Within DFT-r2SCAN, Ga4Ti8CN3 (space group #164) is found to have an interband ε_2 at 0.5 eV of 45, an interband ε_2 at 0.75 eV of 33, an interband ε_2 at 1 eV of 30, an interband ε_2 at 1.25 eV of 25, an interband ε_2 at 1.5 eV of 22 and an interband ε_2 at 2 eV of 22.
Within DFT-r2SCAN, Sn3AlZr2 (space group #38) is found to have a shear modulus of 64.9 GPa, a Young's modulus of elasticity of 159 GPa, a Poisson coefficient of 0.22, a density ρ of 7.18 g/cc, a bulk modulus (K) of 93.9 GPa and a universal anisotropy index (5G_V/G_R + K_V/K_R − 6) of 0.49.